Crystal, Method, Remark, Result
amorphous 74.2HfO2-18.9La2O3-6.9Ta2O5 (mol%), r2SCAN+rVV10, a learned potential made the glass, density 8.234 g/cm³; Young's modulus 107 GPa; mean coordination of the cations 6.54; mean bond length 2.224 Å; formation energy -3.68 eV/atom
amorphous 63SnO2-37ZnO (mol%), r2SCAN+rVV10, a learned potential made the glass, density 6.304 g/cm³; Young's modulus 117 GPa; mean coordination of the cations 5.36; mean bond length 2.049 Å; formation energy -1.71 eV/atom
amorphous 20.5Al2O3-15.7TiO2-63.9TeO2 (mol%), r2SCAN+rVV10, a learned potential made the glass, density 4.672 g/cm³; Young's modulus 64.0 GPa; mean coordination of the cations 4.32; mean bond length 1.889 Å; formation energy -2.03 eV/atom
a-Si0.51Sr0.49O1.155N0.237, a learned potential, -, density 3.648 g/cm³; number density 66.48 atoms/nm³; mean coordination of the cations 5.39
amorphous 81HfO2-16.4MgO-2.6La2O3 (mol%), r2SCAN+rVV10, a learned potential made the glass, density 8.596 g/cm³; Young's modulus 142 GPa; mean coordination of the cations 6.21; mean bond length 2.130 Å; formation energy -3.65 eV/atom
amorphous Fe70B16Si8Ta6, DFT-r2SCAN, a learned potential made the glass, density 8.003 g/cm³; mean coordination 12.2; mean bond length 2.519 Å; formation energy -0.0221 eV/atom
amorphous Si52B48 oxide, r2SCAN+rVV10, a learned potential made the glass, density 2.037 g/cm³; Young's modulus 37.4 GPa; mean coordination of the cations 3.51; mean bond length 1.517 Å; formation energy -2.76 eV/atom
amorphous Hf36La36Ta28 oxide, r2SCAN+rVV10, a learned potential made the glass, density 7.812 g/cm³; Young's modulus 98.8 GPa; mean coordination of the cations 6.51; mean bond length 2.244 Å; formation energy -3.57 eV/atom